Calculated properties

Crystal & Case & Theory & Remark & log₁₀ of the second-order rate constant (cm³ molecule⁻¹ s⁻¹) in the infinite-pressure limit at 100 °C & log₁₀ of the second-order rate constant (cm³ molecule⁻¹ s⁻¹) in the infinite-pressure limit at 200 °C & log₁₀ of the second-order rate constant (cm³ molecule⁻¹ s⁻¹) in the infinite-pressure limit at 300 °C & log₁₀ of the second-order rate constant (cm³ molecule⁻¹ s⁻¹) in the infinite-pressure limit at 400 °C \\
\hline
vapor-phase ligand metathesis of MoO$_2$Cl$_2$ with AlH(CH$_3$)$_2$ giving MoH(O)$_2$Cl and Al(CH$_3$)$_2$Cl & - & transition-state theory with Eckart tunneling on PBE0-D3(BJ)//ωB97X-D3(BJ) & not checked against measurements; in ωB97M-V at 300 °C it's limited by collisions, so only an upper bound; overstated, as the saddle lies below the reactants & -9.5 & -9.4 & -9.4 & -9.4 \\
the gas-phase reaction Hf(CH3O)3Cp + Si(OH)(NH2)3 → Hf(OSi(NH2)3)(CH3O)2Cp + CH3OH & second reactant: a molecular model of a silanol on nitride; surface modeled: silicon nitride & transition-state theory with Eckart tunneling on ωB97M-V//ωB97X-D3(BJ) & not checked against measurements; overstated, as the saddle lies below the reactants & -13.0 & -13.9 & -14.5 & -14.9 \\